Calculated properties

| Crystal | Space group | System | Functional | Remark | Result |
|---|---|---|---|---|---|
| C | Fd-3m | Na on C's site, charge -1, spin 1, about C2v symmetry, nucleus: C with 3 C at 1.47 Å and 1 Na at 1.93 Å, 3.09 Å from the atom with the most spin, mean of 2 alike | PBEsol on HSE06 geometries | not a gapped ground state in this method | carbon-13 contact hyperfine coupling 17.9 MHz; ¹³C anisotropic hyperfine parameter b (A∥ = a + 2b) 13.9 MHz; spin density integrated over the atom's Voronoi cell 0.231 electrons |
| 3C-SiC | F-43m | B replacing Si adjacent to B replacing Si (BSi–BSi), 3C polytype, charge -1, spin 1/2, about Cs symmetry, nucleus: C with 1 B at 1.79 Å and 3 Si at 1.88 Å, 2.72 Å from the atom with the most spin | r2SCAN on HSE06 geometries | in a test radical the isotropic part was over 25% off the all-electron value | carbon-13 contact hyperfine coupling 49.8 MHz; ¹³C anisotropic hyperfine parameter b (A∥ = a + 2b) 6.85 MHz |